Simulation summary

| formula | space group | method | E_f [eV atom⁻¹] |
|---|---|---|---|
| In2Ru2Y5 | #64 | DFT (r2SCAN) | -0.41 |